First-principles data

Gd2AgC10 (Cmmm)
functional: PBE+U
formation energy from the elements: 0.5 eV/atom